Computed values

Q: What does r2SCAN meta-GGA give for orthorhombic GdCuO3 in Pnma (temperature: 300 K)?
A: The frequency at 50% cumulative lattice thermal conductivity for 100 nm grains is 83 cm^-1 and the frequency at 90% cumulative lattice thermal conductivity for 100 nm grains is 254 cm^-1.

Task: estimate the r2SCAN meta-GGA result for hexagonal Mg2Zr3Pd3 in P6_3/mcm.
Answer: relative increase in electrical resistivity with temperature at 300 K 0.35 % per K, specific electrical resistance at 77 K 23 μΩ cm, resistivity of a 8 nm nanowire along the most favorable of the three axes at 300 K 95 μΩ cm, 300 K current-weighted mean free path of conduction electrons 1.6 nm, Drude lifetime τD at T = 300 K 4.9 fs and Wiedemann–Franz electronic thermal conductivity at 300 K 6.0 W/(m·K)

Task: estimate the r2SCAN and r2SCAN+rVV10 result for CsCl-type SrTe in Pm-3m.
Answer: wavenumber of the highest-lying longitudinal polar phonon 150 cm^-1

Q: What does r2SCAN+rVV10 give for cubic In7AlAs8 in F-43m (temperature: 600 K)?
A: The median mean free path of heat carriers is 130 nm, the κ-weighted median phonon speed is 2.0 km/s and the median phonon scattering time for heat-carrying modes is 65 ps.

Task: estimate the r2SCAN+rVV10 result for hexagonal TaSe2 in P-6m2.
Answer: phonon free energy Fph(50 K) 30 meV per atom, phonon free energy Fph(100 K) 26 meV per atom, phonon free energy Fph(200 K) 7 meV per atom, phonon free energy Fph(298 K) -24 meV per atom, phonon free energy Fph(600 K) -160 meV per atom and phonon free energy Fph(1000 K) -399 meV per atom

Q: What does r2SCAN with spin–orbit coupling give for orthorhombic Cu2SiS3 in Imm2 (remark: The undoped crystal's own electrons and holes change the coefficient by 10 μV/K or more up to 10¹⁹ per cm³ at 600 K and up to 10²⁰ at 900 K, and the second set's often at heavier doping and lower temperature too. Those values, of which some even have their sign reversed, hang on the gap, and on giving electrons and holes the same relaxation time. r2SCAN usually makes a gap too narrow. HSE06 gives these bands a gap of 1.14 eV)?
A: The intrinsic a-axis thermopower at 300 K is -285 μV/K, the intrinsic a-axis thermopower at 600 K is -188 μV/K, the intrinsic a-axis thermopower at 900 K is -178 μV/K, the intrinsic b-axis thermopower at 300 K is -727 μV/K, the intrinsic b-axis thermopower at 600 K is -391 μV/K and the intrinsic b-axis thermopower at 900 K is -252 μV/K.

Task: estimate the r2SCAN+rVV10 result for MgGa2Te4 in R-3m (at 300 K).
Answer: lattice thermal conductivity κL of an individual 100 nm crystallite along the a axis 4.2 W/(m·K), lattice thermal conductivity along the b axis within a single 100 nm grain 4.2 W/(m·K) and lattice thermal conductivity along the c axis within a single 100 nm grain 0.52 W/(m·K)

Task: estimate the r2SCAN meta-GGA result for chalcopyrite BeSnAs2 in I-42d.
Answer: E_form -0.25 eV per atom